formula & symmetry & functional & result & measured \\
\hline
monoclinic Ni$_{6}$RhZn$_{2}$ & #12 & r²SCAN & magnetization 0.41 T; spin polarization at E$_{F}$ -49 % & - \\
GdPt2AlSi & P4/nmm & r²SCAN & E$_{f}$ -1.20 eV per atom & - \\
hexagonal Zr$_{5}$ZnGe$_{3}$ & #193 & r²SCAN & 4d-projected local density of states at the Fermi level per eV per zirconium atom 0.95; 3d-projected local density of states at the Fermi level per eV per zinc atom 0.013; 4s-projected local density of states at the Fermi level per eV per germanium atom 0.011; 4p-projected local density of states at the Fermi level per eV per germanium atom 0.14 & - \\
KB5O6(OH)4·2H2O & Aea2 & r²SCAN+rVV10 shifted to the HSE06 gap & RI (long-wavelength limit) 1.46; high-frequency dielectric constant 2.15; refractive index at 589 nm 1.47; birefringence Δn at long wavelengths 0.049; birefringence at 589 nm 0.050; Abbe number (ν$_{d}$) 87 & refractive index = 1.436 (santite, at 589 nm, single value given for orthorhombic crystal) \\
tetragonal LaRuGe & #129 & r²SCAN & unscreened Drude plasma frequency ħω_p 3.20 eV; minimum unscreened plasma energy over polarizations 3.02 eV; lowest bulk plasmon energy 11.38 eV; solar energy absorption of an opaque layer 51 %; daylight transmittance of a 10 nm film 27 %; hyperbolic bandwidth 0.00 eV & - \\
C12H13N7O3 & P-1 & r²SCAN+SOC & spin-orbit-induced spin splitting in the valence band 0.00 meV; spin-splitting parameter α of the valence band 0.00 eV Å; SOC-induced conduction-band spin splitting 0.00 meV; coefficient α of the linear-in-k spin splitting in the conduction band 0.00 eV Å & - \\
rhombohedral LaYSe$_{2}$ & #166 & r²SCAN+rVV10 & hyperbolic bandwidth 0.00 eV; ⟨ε$_{2}$^inter⟩ (800–2500 nm) 4.9 & - \\
orthorhombic LaCeTaN$_{4}$ & #63 & r²SCAN+SOC & spin-orbit-induced spin splitting in the valence band 0.00 meV; spin-splitting parameter α of the valence band 0.00 eV Å; SOC-induced conduction-band spin splitting 0.00 meV; coefficient α of the linear-in-k spin splitting in the conduction band 0.00 eV Å & - \\
tetragonal Y$_{3}$Cu$_{4}$As$_{4}$O$_{2}$ & #139 & r²SCAN & CIE L* 73; CIE 1976 a* coordinate -4; yellowness (b*) 4; CIELAB chroma C* 5 & - \\
orthorhombic EuF$_{3}$ & - & r²SCAN & magnetization 1.37 T & - \\
tetragonal Cs$_{5}$Au$_{3}$F & #140 & r²SCAN & volume 41.2 Å³ per atom & - \\
trigonal FrIn(SeO$_{4}$)$_{2}$ & #147 & HSE & computed electronic band gap 4.97 eV & - \\
rhombohedral K$_{2}$AgMoBr$_{6}$ & #166 & r²SCAN+U+rVV10 & computed electronic band gap 2.42 eV & - \\
Mg16PdAl12 & R3m & r²SCAN & EFG V$_{zz}$ (Pd) 1.87 ×10²¹ V/m²; η$_{Q}$(Pd) 0.00; magnitude of e²qQ/h at the Pd site 29.8 MHz; frequency of the uppermost Pd NQR line 8.93 MHz & - \\
BaAl2TiO6 & C2/c & r²SCAN & effective mass of electrons at an angle of 6° to the crystallographic c axis 25 m_0; m$_{e}$*[010] 35 m_0 & - \\
La3Mg2Au3Sn & Amm2 & r²SCAN & imaginary dielectric function ε$_{2}$ (interband only) at 0.5 eV 45; imaginary dielectric function ε$_{2}$ (interband only) at 0.75 eV 37; imaginary dielectric function ε$_{2}$ (interband only) at 1 eV 35; imaginary dielectric function ε$_{2}$ (interband only) at 1.25 eV 33; imaginary dielectric function ε$_{2}$ (interband only) at 1.5 eV 33; imaginary dielectric function ε$_{2}$ (interband only) at 2 eV 20 & - \\